Computed values

6H-zinc(II) sulfide, (10-10) face, 4.4 Å thin film by GGA-PBE → valence band maximum below the vacuum level 5.0 eV; vs expt.: ZnS (phase not stated): ionisation energy 7.5 eV
beta-Si3N4 in P63/m, (0001) surface, 4.4 Å film by PBE0@PBE → valence band maximum below the vacuum level 7.1 eV